Computed values

| compound | system | functional | A_iso(¹³C) [MHz] | b(¹³C) (where A∥ = a + 2b) [MHz] | ∫(ρ↑ − ρ↓) dV over the atom's Voronoi cell [electrons] |
|---|---|---|---|---|---|
| 4H-SiC | Cl_C-Mg_Si, 4H polytype, charge 0, spin 1/2, on the hexagonal site of C and the quasi-cubic site of Si, about C1 symmetry, nucleus: C with 4 Si at 1.83 to 1.90 Å, 1.83 Å from the atom with the most spin, the lower in isotropic coupling's size of 2 such | PBEsol on HSE06 geometries | 22.4 | 1.85 | 0.028 |
| cubic diamond (C) | Al_C-N_C, charge -1, spin 1/2, about Cs symmetry, nucleus: C with 4 C at 1.53 to 1.55 Å, 2.35 Å from the atom with the most spin, mean of 2 alike | PBEsol on HSE06 geometries | 37.8 | 2.61 | 0.029 |